Calculated properties

Crystal & System & Theory & Remark & Upper bound of log₁₀ of the uptake rate on bare germanium relative to SiO$_{2}$ at 600 °C \\
\hline
bare (100)-oriented Ge substrate with p(2×2)-ordered buckled dimers vs. an a-SiO$_{2}$ substrate with 4.1 surface OH groups/nm² & initial uptake of SiCl4 with no inhibitor, precursor at 10 Pa & transition-state theory on HSE06-D3(BJ)//r2SCAN+rVV10 (no better than guessing on published processes) & r2SCAN+rVV10 missed its lab check on sticking probabilities; first steps on ideal surfaces, not a film's selectivity; one patch of a glass that a learned potential made; the limits are for a further step that takes 1 s or no time; the reference surface relaxed to a lower form; the slab has a lower form; this approach missed its lab check on selectivity; uptake on bare Ge may be too low & 4.4 \\